Calculated properties

formula & symmetry & functional & volume per atom [Å³/atom] \\
\hline
Ir1 Nb2 Pd1 Si2 & Pmc2_1, no. 26 & MACE-MPA-0 (machine-learned potential) & 14.9 \\
BaRhIrSn2 & F222 & PET-MAD-S 1.6 (machine-learned potential) & 24.1 \\
Bi1 Cu4 In2 Sn1 & Pmm2, no. 25 & r²SCAN & 19.1 \\
Al1 Ga1 Te5 & I-4, no. 82 & PET-OMat-S (machine-learned potential) & 34.1 \\
La6 P1 Sb5 & C2/m, no. 12 & PET-OMat-S (machine-learned potential) & 33.8 \\
Ag2 Au1 In2 & Fmm2, no. 42 & PBEsol & 19.3 \\
Br1 H2 La1 & C2/m, no. 12 & rev-vdW-DF2 & 18.5 \\
Cu3 In2 Pd3 Sb1 Sn1 & Pm, no. 6 & r²SCAN & 17.9 \\
Bi1 Ga2 Hf3 Ni4 Sb1 Zr1 & C2, no. 5 & HSE06 & 17.9 \\
Fe1 In2 Ni5 Pt8 & Fmmm, no. 69 & MACE-MPA-0 (machine-learned potential) & 14.6 \\
chalcopyrite ZnGeSb2 & I-42d, no. 122 & HSE06 & 28.5 \\
Cl1 K2 O1 Rb1 & P4/mbm, no. 127 & r²SCAN & 27.9 \\
Ge4 Mo1 Ta1 Ti4 Zr2 & I4mm, no. 107 & PET-MAD-S 1.6 (machine-learned potential) & 16.9 \\
CdZn2SSe2 & Cm & WC & 23.6 \\
As4 Ba1 Ge2 Sr3 & P2_1, no. 4 & PET-OMAD-S (machine-learned potential) & 27.8 \\
Cu5 Ni1 Sb2 & I4/mmm, no. 139 & SG4 & 13.8 \\